DFT results

Calculations on sulfur substituting for silicon with added hydrogen close to the interface between Si4O5N2 and Si(001) (2.9 Å into the Si from interface 1) with hybrid DFT (HSE06) (remark: one site in one model; this method missed its lab check) yield an isotropic hyperfine coupling constant A_iso of the 29Si nucleus with the most spin density, charge state 0 of -268.8 MHz. With optB86b-vdW on r²SCAN geometries, we obtain for Mg diffusion by exchange with a vacancy in Ru2Al3 (#139) (on Al's site, paired with a vacancy of Al, rich limits set by the pure elements or spontaneous vacancies, ignoring other compounds) (remark: the same calculation in r2SCAN missed its lab check; an upper bound; diffusion in real samples may be far faster) an activation energy for diffusion including vacancy formation in the ruthenium-rich limit of 2.73 eV and an activation energy for diffusion including vacancy formation in the aluminum-rich limit of 3.85 eV.